First-principles data

## KAgCl<sub>2</sub> (R-3m, No. 166)
DFT-PBEsol results
volume: 37 Å³/atom

## Rb<sub>2</sub>CaCl<sub>2</sub>I<sub>2</sub> (I4/mmm, No. 139)
DD-RSH-CAM results
theoretical band gap: 6.8 eV

## Ba4Zr3PbO12 (Im-3m), +0.8% uniaxial strain along [111]
hybrid DFT (HSE06) results
lattice constant a: 8.427 Å
density: 6.784 g/cm³
mean distance to the nearest neighbour: 2.265 Å
shortest distance from Ba to its first shell of neighbours: 2.968 Å
longest distance from Ba to its first shell of neighbours: 2.992 Å
mean transverse strain: -0.212 %

## 1T-HfS<sub>2</sub>, 4 GPa
PET-OMat-S+D3(BJ) (machine-learned potential) results
mean lattice thermal conductivity at 300 K: 13.77 W/(m K)
lattice thermal conductivity across the c axis at 300 K: 17.42 W/(m K)
lattice thermal conductivity along the c axis at 300 K: 6.456 W/(m K)
mean lattice thermal conductivity at 300 K with a single isotope of each element: 13.91 W/(m K)

## TlInSeCl<sub>6</sub> (I-4, No. 82), uniaxial [001] strain of -2.4%, laterally clamped
DFT (r2SCAN) results
remark: without LO-TO splitting
highest zone-center phonon: 294 cm-1

## ZrAu<sub>2</sub>Al (Immm, No. 71)
AM05 results
theoretical band gap: 0.0 eV

## SnVS<sub>4</sub> (P2/m, No. 10)
HSE06+D3(BJ) results
remark: doubtful: the cell isn't fully relaxed
theoretical band gap: 0.0 eV

## MgLu<sub>2</sub>SiO<sub>6</sub> (R-3, No. 148)
DFT-PBEsol results
shear modulus (Hill average): 75.22 GPa
Young's modulus (Hill average): 194.2 GPa
elastic constant C11: 318.8 GPa
elastic constant C12: 125.1 GPa
elastic constant C13: 54.39 GPa
elastic constant C33: 296.8 GPa

## SrAu<sub>2</sub>SiS<sub>3</sub>Se (P1, No. 1)
rev-vdW-DF2 results
remark: doubtful: it includes the strain energy of another functional's geometry
formation energy: -0.8 eV/atom

## rhombohedral Al<sub>4</sub>C<sub>3</sub>, uniaxial strain ∥ [11-20]: -2.4%
DFT (r2SCAN) results
energy relative to the unstrained cell: 6.617 meV/atom
uniaxial stress, positive in tension: -7.789 GPa

## YCuSe2 (Pnma)
PET-OMat-S (machine-learned potential) results
shear modulus (Hill average): 22.12 GPa
Young's modulus (Hill average): 58.52 GPa
Poisson's ratio (Hill average): 0.323
longitudinal speed of sound in a polycrystal: 3.933 km/s
transverse speed of sound in a polycrystal: 2.013 km/s
elastic Debye temperature: 234.1 K

## Al5P3Sb2 (Imm2)
PET-OMAD-S (machine-learned potential) results
shear modulus (Hill average): 33.69 GPa
Young's modulus (Hill average): 86.61 GPa
Poisson's ratio (Hill average): 0.285
Vickers hardness (empirical estimate): 5.087 GPa
longitudinal speed of sound in a polycrystal: 5.801 km/s
transverse speed of sound in a polycrystal: 3.179 km/s

## NiAsS<sub>4</sub> (C2/m, No. 12)
rVV10 results
formation energy: -0.2 eV/atom

## VCo<sub>3</sub>Se<sub>4</sub> (P-43m, No. 215)
PET-OMat-S (machine-learned potential) results
longitudinal speed of sound in a polycrystal: 2.649 km/s
transverse speed of sound in a polycrystal: 0.989 km/s
elastic Debye temperature: 123.5 K

## Al<sub>6</sub>N<sub>5</sub>P (P31m, No. 157)
r2SCAN+rVV10 results
volume: 12 Å³/atom

## BeZnTe<sub>2</sub> (Pmn2<sub>1</sub>, No. 31), uniaxial [001] strain of +2.4%, laterally clamped
hybrid DFT (HSE06) results
theoretical band gap: 2.8 eV